crystal & symmetry & case & method & IP [eV] \\
\hline
geikielite (magnesium titanate) & R$\bar{3}$, rhombohedral & (11$\bar{2}$0) surface, slab thickness = 10.1 Å & PBE & 6.8 \\
Si & Ia-3 & (110) surface, 4.7 Å film, hydrogen-capped & HSE06 & 5.5 \\
PbSe (lead selenide) & Cmcm, orthorhombic & 2D sheet, 2-layer stack & LDA & 4.6 \\
Al$_6$C$_3$SeS$_2$ & - & (10$\bar{1}$0) surface slab, ~10 Å slab cut parallel to the {11-20} planes of the hexagonal parent structure & SCAN & 4.9 \\
MgInAlO4 & R3m & (11-20) surface, 8.2 Å film & PBE & 5.6 \\
β-indium monoselenide & - & 2D sheet, 2-layer stack & revPBE+D3 & 5.6 \\
SiO$_2$ (silica) & - & (001) surface slab, approx. thickness 9 Å, Te instead of the outermost O & rev-vdW-DF2 & 5.7 \\
o-hafnium oxide & Pca2$_1$, orthorhombic & (100) surface, slab thickness = 5.2 Å & HSE06@PBE & 8.7 \\